At the optB88-vdW//rev-vdW-DF2 level, CH3CHO adsorbate on Al/Cu-terminated η2-CuAl(001) slab (axes b < c < a) (remark: the same calculation in rev-vdW-DF2 missed its lab check on binding energies) shows a Gibbs adsorption energy within the harmonic approximation at 200 °C and 10 Pa of -0.76 eV, a Gibbs adsorption energy within the harmonic approximation at 300 °C and 10 Pa of -0.49 eV and a Gibbs adsorption energy within the harmonic approximation at 400 °C and 10 Pa of -0.22 eV.
At the optB88-vdW//rev-vdW-DF2 level, ZrI3 adsorbed on Al-terminated D023-ZrAl3(110) (remark: the same calculation in rev-vdW-DF2 missed its lab check on binding energies) shows a Gibbs adsorption energy within the harmonic approximation at 200 °C and 10 Pa of -1.97 eV, a Gibbs adsorption energy within the harmonic approximation at 300 °C and 10 Pa of -1.69 eV and a Gibbs adsorption energy within the harmonic approximation at 400 °C and 10 Pa of -1.41 eV.
According to rev-vdW-DF2, chd adsorbed on Al/Ru-terminated RuAl(110) (chd: 1,3-cyclohexadiene) (remark: this method missed its lab check on binding energies) has a Gibbs adsorption energy within the harmonic approximation at 200 °C and 10 Pa of -0.78 eV, a Gibbs adsorption energy within the harmonic approximation at 300 °C and 10 Pa of -0.51 eV and a Gibbs adsorption energy within the harmonic approximation at 400 °C and 10 Pa of -0.23 eV.
At the rev-vdW-DF2 level, Al(N(CH3)2)2(Me-amd) adsorbed on Al/Cu-terminated θ-CuAl2(101) (Me-amd: N,N'-dimethylacetamidinate) (remark: this method missed its lab check on binding energies) shows a Gibbs adsorption energy within the harmonic approximation at 200 °C and 10 Pa of -0.36 eV, a Gibbs adsorption energy within the harmonic approximation at 300 °C and 10 Pa of 0.01 eV and a Gibbs adsorption energy within the harmonic approximation at 400 °C and 10 Pa of 0.38 eV.